[PBE] ordered W0.5Mo0.5O3 in Pmm2, #25, (001) biaxial strain, ε = +1.2% (remark: doubtful): energy relative to the unstrained structure = 5.077 meV per atom